## Co₃NiSi₈ in Pm3̄m
DFT (PBE) results
remark: doubtful
mixing energy relative to CoSi₂ and NiSi₂ in the Fm3̄m structure: -21.65 meV atom⁻¹